formula	system	method	remark	result
polar Pca2₁ phase of ZrO₂ with 6.25 cat.% Ho and compensating vacancies on 1.56% of O sites	cell and ions relaxed to zero stress, single Zr₃₀Ho₂O₆₃ SQS cell, single-domain state, 1 along the long axis, 3 along P measured from the fluorite phase	DFT-LDA	not checked against measurements	elastic constant C11 381 GPa; elastic constant C22 381 GPa; elastic constant C33 370 GPa; elastic constant C23 132 GPa; elastic constant C13 131 GPa; elastic constant C12 163 GPa
polar Pca2₁ phase of Hf₀.₇₅Zr₀.₂₅O₂ with 6.25 cat.% Ca and compensating vacancies on 3.12% of O sites	cell and ions relaxed to zero stress, single Hf₂₃Zr₇Ca₂O₆₂ SQS cell, single-domain state, 1 along the long axis, 3 along P measured from the fluorite phase	r²SCAN	not checked against measurements	elastic constant C11 350 GPa; elastic constant C22 374 GPa; elastic constant C33 380 GPa; elastic constant C23 126 GPa; elastic constant C13 110 GPa; elastic constant C12 139 GPa
wurtzite ZnS doped with 50% Mg on the cation sites	0 GPa, Zn₂₄Mg₂₄S₄₈ quasirandom supercell, single configuration, one polar domain	r²SCAN	not checked against measurements	elastic constant C11 105 GPa; elastic constant C12 54 GPa; elastic constant C13 45 GPa; elastic constant C33 115 GPa; elastic constant C44 23 GPa
Sr,Nb-codoped polar orthorhombic ZrO₂ (Pca2₁) with 6.25% Sr and 12.5% Nb on the cation sites	cell and ions relaxed to zero stress, single Zr₂₆Nb₄Sr₂O₆₄ SQS cell, single-domain state, 1 along the long axis, 3 along P measured from the fluorite phase	r²SCAN	not checked against measurements	elastic constant C11 264 GPa; elastic constant C22 345 GPa; elastic constant C33 363 GPa; elastic constant C23 120 GPa; elastic constant C13 81 GPa; elastic constant C12 99 GPa
Ca/Zr co-substituted wurtzite GaN with cation-site fractions of 16.7% Ca and 16.7% Zr	(0001)-oriented film at +2% biaxial strain, single Ga₃₂Ca₈Zr₈N₄₈ special quasirandom structure, monodomain	DFT-LDA	not checked against measurements	elastic constant C11 233 GPa; elastic constant C12 118 GPa; elastic constant C13 107 GPa; elastic constant C33 182 GPa; elastic constant C44 72 GPa
polar orthorhombic (Pca21) ZrO2 with Ge on 6.25% of the cation sites and Ce on 6.25% of the cation sites	stress-free, one quasi-random Zr28Ge2Ce2O64 cell, single domain, axis 1 the long one and 3 along the polarization as counted from fluorite	GGA-PBEsol	not checked against measurements	elastic constant C11 286 GPa; elastic constant C22 351 GPa; elastic constant C33 361 GPa; elastic constant C23 129 GPa; elastic constant C13 107 GPa; elastic constant C12 117 GPa
wurtzite AlN with Mg on 25% of the cation sites and Zr on 25% of the cation sites, with the dopants confined to every second basal plane	stress-free, Al24Mg12Zr12N48 cell, single domain	GGA-PBEsol	not checked against measurements	elastic constant C11 253 GPa; elastic constant C12 117 GPa; elastic constant C13 115 GPa; elastic constant C33 176 GPa; elastic constant C44 67 GPa
Ba,Nb-codoped polar orthorhombic ZrO₂ (Pca2₁) with 6.25% Ba and 12.5% Nb on the cation sites	cell and ions relaxed to zero stress, single Zr₂₆Nb₄Ba₂O₆₄ SQS cell, single-domain state, 1 along the long axis, 3 along P measured from the fluorite phase	DFT-LDA	not checked against measurements	elastic constant C11 344 GPa; elastic constant C22 336 GPa; elastic constant C33 324 GPa; elastic constant C23 121 GPa; elastic constant C13 112 GPa; elastic constant C12 145 GPa
Ge,Ce-codoped polar orthorhombic ZrO₂ (Pca2₁) with 3.12% Ge and 3.12% Ce on the cation sites	cell and ions relaxed to zero stress, single Zr₃₀GeCeO₆₄ SQS cell, single-domain state, 1 along the long axis, 3 along P measured from the fluorite phase	r²SCAN	not checked against measurements	elastic constant C11 317 GPa; elastic constant C22 376 GPa; elastic constant C33 377 GPa; elastic constant C23 129 GPa; elastic constant C13 97 GPa; elastic constant C12 123 GPa
polar Pca2₁ phase of Hf₀.₂₅Zr₀.₇₅O₂ with 6.25 cat.% La and compensating vacancies on 1.56% of O sites	cell and ions relaxed to zero stress, single Zr₂₃Hf₇La₂O₆₃ SQS cell, single-domain state, 1 along the long axis, 3 along P measured from the fluorite phase	HSE	not checked against measurements	elastic constant C11 321 GPa; elastic constant C22 369 GPa; elastic constant C33 373 GPa; elastic constant C23 123 GPa; elastic constant C13 97 GPa; elastic constant C12 124 GPa
wurtzite BeO doped with 25% Zn on the cation sites	0 GPa, Be₃₆Zn₁₂O₄₈ quasirandom supercell, single configuration, one polar domain	GGA-PBEsol	not checked against measurements	elastic constant C11 337 GPa; elastic constant C12 128 GPa; elastic constant C13 108 GPa; elastic constant C33 364 GPa; elastic constant C44 95 GPa
Sr,W-codoped polar orthorhombic Hf₀.₅Zr₀.₅O₂ (Pca2₁) with 3.12% Sr and 3.12% W on the cation sites	cell and ions relaxed to zero stress, single Hf₁₅Zr₁₅SrWO₆₄ SQS cell, single-domain state, 1 along the long axis, 3 along P measured from the fluorite phase	DFT-LDA	not checked against measurements	elastic constant C11 384 GPa; elastic constant C22 390 GPa; elastic constant C33 365 GPa; elastic constant C23 134 GPa; elastic constant C13 123 GPa; elastic constant C12 158 GPa